DFT results

| Crystal | Space group | Case | Method | Remark | Result |
|---|---|---|---|---|---|
| MgSiTe4Tl2 | I-42m, tetragonal | (100) slab, 16.7 Å film | DFT (r2SCAN) | - | γ_surf 0.2 J/m^2 |
| Heusler InNi2Zr | - | (110) slab, 6.6 Å film | DFT (r2SCAN) | - | average distance from each atom to its closest neighbor 2.616 angstrom; film thickness t from the outermost nuclear positions 4.546 angstrom; separation of the closest pair of atoms 2.566 angstrom |
| BaPt4Ge12 | Im-3 | Cu substituting for Pt, 1 in 8 | DFT (PBEsol) | - | density of states within about 0.4 eV of the Fermi energy 0.464 states/eV per atom |
| BiPSc2 | R-3m, rhombohedral | (11-20) slab, 7.6 Å film | r2SCAN+SOC | - | γ_surf 1.2 J/m^2 |
| S10Sn2Ti2V | C2/m, monoclinic | sheet, 1 layer | HSEsol | - | largest atomic spin magnetic moment 1.068 μ_B |
| AlCo3NbNi3 | Amm2, orthorhombic | neutral Co-site vacancy (V_Co) (site 2 of 2), 32-atom cell | SOGGA | - | density of states within about 0.4 eV of the Fermi energy 1.048 states/eV per atom; DOS spin polarization near E_F -33.42 %; net spin magnetic moment per cell 8.987 μ_B; largest atomic spin magnetic moment 0.883 μ_B |
| Cl2F2Fr2Hg | I4/mmm, tetragonal | (100) slab, 12.4 Å film | HISS | - | ionisation energy 6.9 eV |
| K2PdS2 | Immm, orthorhombic | (100) slab, 7.2 Å film | DFT (r2SCAN) | - | γ_surf 0.9 J/m^2 |
| Bi4O11Ta2 | P-1, triclinic | - | optB88-vdW | doubtful: it includes the strain energy of another functional's geometry | formation energy per atom -2.2 eV per atom |
| GeHfTe | P4/nmm, tetragonal | - | hybrid DFT (HSE06) | - | calculated band gap 0.0 eV |
| Fr2AgAuCl6 | I4/mmm | (100) surface, 10.9 Å film | r2SCAN+rVV10 | - | ionisation energy 6.5 eV |
| PdRh2 | P-3m1, trigonal | (0001) slab, 13.2 Å film | WC | - | work function Φ 5.4 eV |
| Rh3Si | I4/mcm, tetragonal | (101) slab, 4.3 Å film | rev-vdW-DF2 | doubtful: it includes the strain energy of another functional's geometry | γ_surf 2.3 J/m^2 |
| BeNaP | P-6m2, hexagonal | (11-20) slab, 9.1 Å film | HSE12s | - | ionisation energy 4.2 eV |
| BaIn2O4 | P21/m | - | hybrid DFT (HSE06) | - | formation energy per atom -2.0 eV per atom |
| Ba3SSe2 | P-3m1, trigonal | neutral S on the Se site (S_Se), 24-atom cell, from the pure elements | DFT (r2SCAN) | - | ΔE_f -0.1 eV |
| 15R-ZnS | R3m | As substituting for S (site 1 of 5), 1 in 15 | DFT (PBEsol) | - | substitution energy E_sub 2.6 eV |
| MgIrGe | P-62m | - | MS0 | doubtful: it includes the strain energy of another functional's geometry | formation energy per atom -0.4 eV per atom |
| CrVO4-type indium vanadate | - | Ir incorporated on the In sublattice (Ir_In), 1 in 6 | DFT (r2SCAN) | - | substitution energy E_sub 3.2 eV |
| Ag3Cu2 | I4/mmm, tetragonal | (110) slab, 4.0 Å film | hybrid DFT (HSE06) | doubtful: it includes the strain energy of another functional's geometry | γ_surf 1.0 J/m^2 |
| NpSb2 | Cmce | (110) surface, 8.6 Å film | DFT-LDA | doubtful: it includes the strain energy of another functional's geometry | γ_surf 0.9 J/m^2 |
| Pt2Te | P6_3/mmc, hexagonal | (0001) slab, 8.7 Å film | mBEEF | - | density of states within about 0.2 eV of the Fermi energy 0.465 states/eV per atom |
| Ca2Ge4Pt3Ta | P-4m2, tetragonal | neutral Pt-site vacancy (V_Pt) (8-fold site), 30-atom cell, from the pure elements | r2SCAN-L | doubtful: it includes the strain energy of another functional's geometry | ΔE_f 2.5 eV |
| Ba3Be3AsP2H3 | R3 | - | hybrid DFT (HSE06) | - | VRH shear modulus G 45.99 GPa; E_VRH 109.8 GPa; ΔH_mix relative to BaBePH (P3m1) and BaBeAsH (P3m1) 0.046 meV/atom; Poisson's ratio (Voigt–Reuss–Hill average) 0.194; aggregate compressional wave velocity V_P 5.145 km/s; polycrystalline transverse sound velocity 3.170 km/s |
| Ga2Ru2Sc | P4/mbm, tetragonal | (100) slab, 7.0 Å film | hybrid DFT (HSE06) | - | density of states within about 0.2 eV of the Fermi energy 0.349 states/eV per atom |
| CoMoV2 | Fm-3m, cubic | - | DFT (PBEsol) | - | length of lattice vector a 5.883 angstrom |
| CaNi5Sc4 | P4/mmm, tetragonal | (110) slab, 9.0 Å film | BEEF-vdW | doubtful: it includes the strain energy of another functional's geometry | γ_surf 1.2 J/m^2 |
| SrPo (strontium polonide) | Fm-3m, cubic | - | r2SCAN+D3(BJ)-ATM | - | average high-frequency dielectric constant 6.148; n_∞ (orientational average) 2.479; linear birefringence (e-ray index minus o-ray index) 0.000 |
| In2AlPAs2 | P-3m1 | neutral In-on-Al antisite, 24-atom cell, from the pure elements | hybrid DFT (HSE06) | doubtful: it includes the strain energy of another functional's geometry | ΔE_f 0.5 eV |
| KP2Rh2 | I4/mmm, tetragonal | (100) slab, 7.8 Å film | DFT (r2SCAN) | - | calculated band gap 0.0 eV |
| Cd5Te6Zn | P31m, trigonal | (10-10) slab, 13.6 Å film | hybrid DFT (HSE06) | - | calculated band gap 2.2 eV |
| BeGeHgSe4 | I-4, tetragonal | B incorporated on the Ge sublattice (B_Ge), 1 in 5 | DFT (PBEsol) | - | calculated largest gap near E_F 0.882 eV; calculated highest occupied to lowest unoccupied eigenvalue gap 0.000 eV |